Simulation summary

Task: estimate the r2SCAN+rVV10 result for the TaSb2(001)/TaRuSb(110) interface (remark: this method failed a lab check: work of separation).
Answer: work of separation 2.88 J/m²

Q: What does r2SCAN+rVV10 give for the SiC(110) (F-43m)/NiF2(110) interface?
A: The work of separation is 1.60 J/m², the shortest distance across is 1.65 Å and the interface dipole is -0.35 eV.